A free-standing (111) slab, 1 nm thick, of cubic Ni (Fm-3m) (5-layer slab) was studied in r2SCAN on rescaled PBEsol geometries, where its highest atom-resolved magnetic moment equals 0.81 μB, its min. on-site moment μ_min (negative if antiparallel to μ_max) equals 0.69 μB and its net magnetic moment per 5-atom cell (sum of atomic moments) equals 3.89 μB.

Cleavage through a sheet of Cr on Ta sites in the (10-10) plane of TaN (P-6m2) (WC-type structure, 2.95 Cr per nm² or 1 per 4 primitive cells of the plane, neutral cell, cut between atomic planes 1.70 Å apart, with N outermost on one side and Ta on the other) was studied in r2SCAN meta-GGA (remark: r2SCAN probably overstates the clean faces' magnetism), where its largest magnetic moment on any atom after rigid separation by 0.25 Å equals 2.10 μB, its largest magnetic moment on any atom after rigid separation by 0.45 Å equals 2.17 μB, its largest magnetic moment on any atom after rigid separation by 0.52 Å equals 2.18 μB, its largest magnetic moment on any atom after rigid separation by 0.65 Å equals 2.21 μB, its largest magnetic moment on any atom after rigid separation by 0.9 Å equals 2.27 μB and its largest magnetic moment on any atom after rigid separation by 1.4 Å equals 2.72 μB.

Within RPBE on rescaled r2SCAN geometries, a freestanding [2-1-10]-oriented nanowire, 1.16 nm in diameter, of trigonal Cu2Al3 (P-3m1) (30 atoms/cell, cell formula Al18Cu12) (remark: functionals differ widely on its moments) is found to have a highest atom-resolved magnetic moment of 0.00 μB.

A freestanding [001]-oriented nanowire, 0.84 nm in diameter, of orthorhombic ZrSi2 (Cmcm) (12 atoms/cell, cell formula Zr4Si8) was studied in r2SCAN meta-GGA (remark: magnetic here, unlike the bulk, perhaps spuriously; another spin state competes), where its highest atom-resolved magnetic moment equals 0.40 μB, its min. on-site moment μ_min (negative if antiparallel to μ_max) equals -0.08 μB and its net magnetic moment per 12-atom cell (sum of atomic moments) equals 0.52 μB.

Within DFT (PBEsol), cleavage through a sheet of interstitial F in the (0001) plane of Co (P63/mmc) (4.78 F per nm² or 1 per 4 primitive cells of the plane, neutral cell, cut between atomic planes 1.98 Å apart) is found to have a largest magnetic moment on any atom after rigid separation by 0.25 Å of 1.77 μB, a largest magnetic moment on any atom after rigid separation by 0.45 Å of 1.78 μB, a largest magnetic moment on any atom after rigid separation by 0.51 Å of 1.78 μB, a largest magnetic moment on any atom after rigid separation by 0.65 Å of 1.78 μB, a largest magnetic moment on any atom after rigid separation by 0.9 Å of 1.80 μB and a largest magnetic moment on any atom after rigid separation by 1.4 Å of 1.81 μB.

A freestanding [110]-oriented nanowire, 1.91 nm in diameter, of cubic CoAl (Pm-3m) (102 atoms/cell, cell formula Al51Co51) was studied in RPBE on rescaled PBEsol geometries, where its highest atom-resolved magnetic moment equals 1.42 μB, its min. on-site moment μ_min (negative if antiparallel to μ_max) equals -1.29 μB and its net magnetic moment per 102-atom cell (sum of atomic moments) equals 1.99 μB.

Within RPBE on rescaled r2SCAN geometries, a free-standing (110) slab, 1.12 nm thick, of cubic HfN (Fm-3m) (7-layer slab) is found to have a highest atom-resolved magnetic moment of 0.31 μB, a min. on-site moment μ_min (negative if antiparallel to μ_max) of -0.01 μB and a net magnetic moment per 14-atom cell (sum of atomic moments) of 0.63 μB.